formula  symmetry  system  method  remark  energy of formation [eV]
La3InC  Pm-3m  neutral C vacancy, 40-atom cell, from the pure elements  revPBE  doubtful: it includes the strain energy of another functional's geometry  0.15